Computed values

rhombohedral Ir<sub>3</sub>Zn<sub>2</sub>Ga<sub>2</sub> (R-3m) by DFT-r2SCAN => average Bader volume per Ir atom 19.0 Å3, average Bader volume per Zn atom 12.5 Å3, average Bader volume per Ga atom 11.3 Å3
cubic Sc<sub>12</sub>Co<sub>6</sub>Sb (Im-3) by DFT-r2SCAN => average Bader volume per Sc atom 13.8 Å3, average Bader volume per Co atom 24.0 Å3, average Bader volume per Sb atom 41.3 Å3
trigonal AgNi<sub>3</sub>O<sub>2</sub>F<sub>6</sub> (P-3m1) by r2SCAN+U => average Bader volume per Ag atom 17.1 Å3, average Bader volume per Ni atom 7.8 Å3, average Bader volume per O atom 14.2 Å3, average Bader volume per F atom 13.3 Å3
CaIr2GaP (P4/nmm) by DFT-r2SCAN => average Bader volume per Ca atom 12.3 Å3, average Bader volume per Ir atom 21.5 Å3, average Bader volume per Ga atom 13.7 Å3, average Bader volume per P atom 14.6 Å3
Na4Pu3MoN8 (Cm) by DFT-r2SCAN => average Bader volume per Na atom 8.7 Å3, average Bader volume per Pu atom 16.3 Å3, average Bader volume per Mo atom 11.2 Å3, average Bader volume per N atom 16.1 Å3
monoclinic Rb<sub>2</sub>TlGaBr<sub>4</sub> (P2/m) by r2SCAN+rVV10 => average Bader volume per Rb atom 29.0 Å3, average Bader volume per Tl atom 33.0 Å3, average Bader volume per Ga atom 26.5 Å3, average Bader volume per Br atom 43.4 Å3
tetragonal Nb<sub>6</sub>FeCu (I4/mmm) by DFT-r2SCAN => average Bader volume per Nb atom 16.8 Å3, average Bader volume per Fe atom 15.7 Å3, average Bader volume per Cu atom 15.5 Å3
orthorhombic ordered RbMg<sub>0.5</sub>Zn<sub>0.5</sub>Bi (Ibam) by r2SCAN+rVV10 => average Bader volume per Rb atom 31.6 Å3, average Bader volume per Mg atom 8.4 Å3, average Bader volume per Zn atom 19.8 Å3, average Bader volume per Bi atom 55.0 Å3
tetragonal Pd<sub>5</sub>SbSe<sub>2</sub> (I4/mmm) by r2SCAN+rVV10 => average Bader volume per Pd atom 16.6 Å3, average Bader volume per Sb atom 16.9 Å3, average Bader volume per Se atom 23.5 Å3
tetragonal Ti<sub>5</sub>PtZn<sub>4</sub> (P4/mmm) by DFT-r2SCAN => average Bader volume per Ti atom 11.6 Å3, average Bader volume per Pt atom 22.9 Å3, average Bader volume per Zn atom 18.3 Å3
triclinic C<sub>6</sub>H<sub>20</sub>CuN<sub>10</sub> (P-1) by r2SCAN+rVV10 => average Bader volume per Cu atom 10.4 Å3, average Bader volume per C atom 8.0 Å3, average Bader volume per N atom 13.3 Å3, average Bader volume per H atom 5.1 Å3
Ca2AuP (Amm2) by DFT-r2SCAN => average Bader volume per Ca atom 14.1 Å3, average Bader volume per Au atom 33.6 Å3, average Bader volume per P atom 32.4 Å3
monoclinic MnZrSe<sub>3</sub> (P2<sub>1</sub>/m) by r2SCAN+rVV10 => average Bader volume per Mn atom 12.3 Å3, average Bader volume per Zr atom 13.4 Å3, average Bader volume per Se atom 30.3 Å3
orthorhombic Ca<sub>8</sub>Rh<sub>3</sub>Pt<sub>2</sub> (Cmmm) by DFT-r2SCAN => average Bader volume per Ca atom 15.5 Å3, average Bader volume per Rh atom 37.3 Å3, average Bader volume per Pt atom 45.6 Å3
monoclinic Na<sub>3</sub>Bi<sub>2</sub>VSe<sub>6</sub> (C2/m) by r2SCAN+rVV10 => average Bader volume per Na atom 9.7 Å3, average Bader volume per Bi atom 23.0 Å3, average Bader volume per V atom 11.4 Å3, average Bader volume per Se atom 34.7 Å3
orthorhombic C<sub>8</sub>H<sub>4</sub>F<sub>3</sub>NO<sub>3</sub> (Pnma) by r2SCAN+rVV10 => average Bader volume per C atom 8.9 Å3, average Bader volume per H atom 5.4 Å3, average Bader volume per O atom 17.2 Å3, average Bader volume per N atom 7.2 Å3, average Bader volume per F atom 14.5 Å3
rock-salt AmS by DFT-r2SCAN => average Bader volume per Am atom 21.9 Å3, average Bader volume per S atom 26.6 Å3
Sr2In3 (Fdd2) by DFT-r2SCAN => average Bader volume per Sr atom 22.4 Å3, average Bader volume per In atom 38.4 Å3
tetragonal Ag<sub>3</sub>Mg<sub>2</sub>F<sub>7</sub> (I4/mmm) by DFT-r2SCAN => average Bader volume per Ag atom 18.6 Å3, average Bader volume per Mg atom 4.2 Å3, average Bader volume per F atom 12.5 Å3
orthorhombic Rb<sub>3</sub>AlAs<sub>2</sub> (Ibam) by r2SCAN+rVV10 => average Bader volume per Rb atom 31.5 Å3, average Bader volume per Al atom 8.5 Å3, average Bader volume per As atom 48.6 Å3
monoclinic Ag<sub>4</sub>Au<sub>2</sub>Bi<sub>3</sub> (C2/m) by DFT-r2SCAN => average Bader volume per Ag atom 19.3 Å3, average Bader volume per Au atom 22.6 Å3, average Bader volume per Bi atom 26.4 Å3
monoclinic SrPtSn (C2/m) by DFT-r2SCAN => average Bader volume per Sr atom 20.2 Å3, average Bader volume per Pt atom 29.3 Å3, average Bader volume per Sn atom 30.8 Å3
tetragonal BaLaCu<sub>2</sub>O<sub>5</sub> (P4/mmm) by DFT-r2SCAN => average Bader volume per Ba atom 21.5 Å3, average Bader volume per La atom 17.1 Å3, average Bader volume per Cu atom 9.5 Å3, average Bader volume per O atom 12.2 Å3
Sc2ZrIn3 (P4/mmm) by DFT-r2SCAN => average Bader volume per Sc atom 13.8 Å3, average Bader volume per Zr atom 18.6 Å3, average Bader volume per In atom 28.8 Å3